DFT results

- LaMnN2 (#59): r2SCAN magnetic moment 0.00 μB/atom
- larnite (C2S): r2SCAN magnetic moment 0.00 μB/atom
- Sr5Sb2O2 (#46): r2SCAN0 magnetic moment 0.00 μB/atom
- NaCu2TaSe4 (#40): r2SCANh magnetic moment 0.00 μB/atom